With r²SCAN+D3(BJ), we obtain for WMoS₄ in P6̄m2 (-2% uniaxial strain along [11-20]) a mean transverse strain of 0.375 %.
With r²SCAN, we obtain for BaCaLa₂Rh in P4/mmm a density of states within about 0.2 eV of the Fermi level of 0.919 states/eV per atom, a Drude plasma energy (mean over directions) of 2.563 eV, a Drude plasma energy (in the basal plane) of 2.698 eV, a Drude plasma energy (along c) of 2.270 eV, a resistivity times mean free path, ρλ (mean over directions) of 25.80 10⁻¹⁶ Ω m² and a resistivity times mean free path, ρλ (in the basal plane) of 24.16 10⁻¹⁶ Ω m².